[DFT-r2SCAN] trigonal Np₂CaRb₃O₉ [P3̄m1]: net spin moment = 0.00 μ_B/atom
[DFT-r2SCAN] orthorhombic NiCrNb [Amm2]: net spin moment = 0.17 μ_B/atom
[DFT-r2SCAN] CaLa5Sn3 [P63/mcm]: net spin moment = 0.38 μ_B/atom
[DFT-r2SCAN] orthorhombic TiFeRbS₃ [Cmcm]: net spin moment = 0.00 μ_B/atom
[DFT-r2SCAN] Ti12InSn3 [Pmmm]: net spin moment = 0.88 μ_B/atom
[DFT-r2SCAN] monoclinic OsInLi₄O₆ [C2]: net spin moment = 0.00 μ_B/atom
[r²SCAN+U] monoclinic PuLa₂Rb₂O₆ [C2/m]: net spin moment = 0.36 μ_B/atom
[r²SCAN+rVV10] monoclinic IrAg₂SrCl₈ [P2/m]: net spin moment = 0.00 μ_B/atom
[DFT-r2SCAN] WNi2Rh3 [Cmmm]: net spin moment = 0.29 μ_B/atom
[DFT-r2SCAN] tetragonal Zn₂Rh₄FeMg [P4/mmm]: net spin moment = 0.00 μ_B/atom
[r²SCAN+U] trigonal Nb₂CeRb₃O₈ [P3̄m1]: net spin moment = 0.07 μ_B/atom
[DFT-r2SCAN] monoclinic PtNiFe [Cc]: net spin moment = 1.39 μ_B/atom
[DFT-r2SCAN] rhombohedral Mn₂₁Si₂C₆ [R3]: net spin moment = 0.16 μ_B/atom
[DFT-r2SCAN] CoZn2Al6 [P-62m]: net spin moment = 0.05 μ_B/atom
[r²SCAN+rVV10] orthorhombic Cs₄As₃ [Cmcm]: net spin moment = 0.00 μ_B/atom
[r²SCAN+rVV10] monoclinic NpIn₂NaCl₆ [C2/m]: net spin moment = 0.40 μ_B/atom